Calculated properties

orthorhombic ZnCd2S3 [No. 36] by PET-OMat-S (machine-learned potential) → mixing energy relative to CdS and ZnS in the P63mc structure 4.727 meV/atom